Calculated properties

* triclinic Cu₂InAlS₂Se₂ (P1), at a pressure of 6 GPa: HSE calculated band gap 2.08 eV
* monoclinic Hf₃Zr₂N₄ (C2/m), at a pressure of 5 GPa: r²SCAN volume 12.8 Å³ per atom
* tetragonal Sr₂Pt₃AuGa₄ (P4̄m2), +2% (001) biaxial strain, out-of-plane dimension fixed: LAK density of states within about 0.2 eV of the Fermi level 0.459 states/eV per atom
* orthorhombic LiCoN (Pmn2₁), +1.5% (010) biaxial strain: r²SCAN longest distance from Li to its first shell of neighbours 2.004 Å, strain normal to the (010) plane -1.188 %
* Ti4MoPt3 (P4/mmm), on the lattice of Ti4MoCo3: TM calculated band gap 0.00 eV
* rhombohedral Hf₅ZrS₃ (R3): MACE-MPA-0 (machine-learned potential) shear modulus (Hill average) 67.65 GPa, Young's modulus (Hill average) 174.5 GPa, elastic constant C11 242.8 GPa, elastic constant C12 99.47 GPa, elastic constant C13 87.13 GPa, elastic constant C33 213.5 GPa
* tetragonal KLaSn₂O₆ (P4/mmm), -2.4% uniaxial deformation along [100]: r²SCAN (remark: doubtful) hole mass (harmonic mean over directions) 2.709 m_e
* Y2FeCoGe4 (C2), Amm2 order: GGA-PBEsol density of states within about 0.4 eV of the Fermi level 0.740 states/eV per atom
* AlTe3 (Cmcm): r2SCAN+D3(BJ) density of states within about 0.2 eV of the Fermi level 0.369 states/eV per atom
* trigonal VHf₃S₄Te₄ (P3m1), +3.6% shear deformation between [112̄0] and [0001]: PBEsol+SOC magnetic moment 0.10 μB per atom
* Sr2Ca2Ga3GeN4 (Pm): HISS density of states within about 0.4 eV of the Fermi level 0.131 states/eV per atom
* triclinic C₂₂H₁₈O₂ (P1̄), at a pressure of 0.5 GPa: rev-vdW-DF2 (remark: doubtful) hole mass (harmonic mean over directions) 3.807 m_e